Simulation summary

gaseous aluminium tribromide (AlBr3), Br atom (bonded to Al; one of 3 alike), one molecule in free space by all-electron r2SCAN ΔSCF on r2SCAN+rVV10 geometries (remark: its lab check passed, but lacked some of these elements) -> Br 3d5/2 binding energy shift relative to Br bonded to H in gas-phase HBr -0.88 eV
bare, unpassivated (10-10) GaN, Br atom (bonded to H, and to Ga of the surface) of intact adsorbed HBr, adsorption density 1.01 nm⁻² by HSE06 ΔSCF on r2SCAN+rVV10 geometries (remark: not checked against measurements; at best metastable, as a reacted form is lower) -> Br 3d5/2 binding energy shift relative to Br bonded to H in gas-phase HBr -0.71 eV
bare monoclinic HfO2(-111), Br atom (bonded to 2 Hf of the surface) of reacted Br2 (split into Br (on Hf) and Br (on O)), coverage 0.76 per nm² by HSE06 ΔSCF on r2SCAN+rVV10 geometries (remark: not checked against measurements; other products may be lower) -> Br 3d5/2 binding energy shift relative to Br bonded to Br in gas-phase Br2 -3.73 eV